Calculated properties

At the rev-vdW-DF2 level, the (010) surface of RuNiGe2 (space group Pmn21) (17.0 Å film) shows a vacuum work function of 4.7 eV.

According to HSE06@PBE, a sheet of Ga3Se2S (space group Cm) (2 layers) has a calculated energy band gap of 2.4 eV.

According to PET-MAD-S 1.6 (machine-learned potential), CsKPb2Br6 (space group Amm2) has a G<sub>H</sub> of 6.56 GPa, a polycrystalline Young's modulus (Hill) of 17.67 GPa and a highest zone-center phonon frequency of the computed cell of 155.3 cm-1.

At the HSE06 hybrid DFT level, the (100) surface of In4GaPAs4 (space group I-4m2) (6.3 Å film) shows a valence band maximum below the vacuum level of 5.3 eV.

At the GGA-PBE level, MgTiAgTl (110) (space group F-43m, No. 216) (7.2 Å film) (remark: doubtful) shows a Fermi-level density of states of 0.760 states/eV per atom.

According to DFT-LDA, Li<sub>2</sub>ClF (110) (space group P4/mmm, No. 123) (7.1 Å film) has a surface energy per unit area of 0.0 J m-2.

At the r²SCAN+D4 level, a sheet of Bi<sub>3</sub>SbTe<sub>6</sub> (space group Cm, No. 8) (1 layer) shows a valence band maximum below the vacuum level of 5.4 eV.

At the GGA-PBE level, Ni<sub>2</sub>Pt<sub>4</sub>Ge<sub>3</sub> (space group Amm2, No. 38) shows a formation energy from the elements of -0.3 eV per atom.

According to r2SCAN meta-GGA, nitrogen at the sulfur position (next to 1 Hg and 3 Mg) in ordered Mg<sub>0.5</sub>Hg<sub>0.5</sub>S (space group R3m, No. 160) (under +1.5% of biaxial strain in the (0001) plane ({111} on the underlying cubic axes), 25% N) has a calculated widest gap in the density of states around E<sub>F</sub> of 0.802 eV and a calculated gap between the highest occupied and lowest unoccupied levels of 0.802 eV.

According to LAK, tantalum at the titanium position (site 3 of 3) in ordered Zr<sub>0.25</sub>Ti<sub>0.75</sub>O<sub>2</sub> (space group Pm, No. 6) (1 in 6) (remark: doubtful: it includes the strain energy of another functional's geometry) has a substitutional energy of 1.3 eV.

According to PET-OMat-S+D3(BJ) (machine-learned potential), tin at the aluminum position in ordered Al<sub>0.5</sub>Ga<sub>1.5</sub>O<sub>3</sub> (space group R3, No. 146) (1 in 4) has a substitutional energy of 4.9 eV.

At the GGA-PBE level, TiTaCo<sub>2</sub>Si<sub>2</sub> (space group Pmn2<sub>1</sub>, No. 31) shows an average DOS within approximately ±0.4 eV of the Fermi level of 0.639 states/eV per atom.

According to vdW-DF-C09, phosphorus at the carbon position in Hf<sub>3</sub>CN<sub>2</sub> (space group P-3m1, No. 164) (1 in 4) has an average DOS within approximately ±0.4 eV of the Fermi level of 0.291 states/eV per atom.

According to r2SCAN meta-GGA, silicon at the boron position (next to 5 B and 1 P) in B<sub>6</sub>P (space group R-3m, No. 166) (1 in 24) has a substitutional energy of 3.9 eV.

According to DFT-LDA, Ni<sub>3</sub>Sn<sub>4</sub> (001) (space group C2/m, No. 12) (14.9 Å film) has an average nearest-neighbor distance of 2.523 Å, a distance between the top and bottom atomic planes of the slab of 13.01 Å and a minimum nearest-neighbour distance of 2.437 Å.

According to TPSS, Sr<sub>2</sub>FeH<sub>6</sub> (111) (space group Fm-3m, No. 225) (4.3 Å film) (remark: doubtful) has a valence band maximum below the vacuum level of 2.2 eV.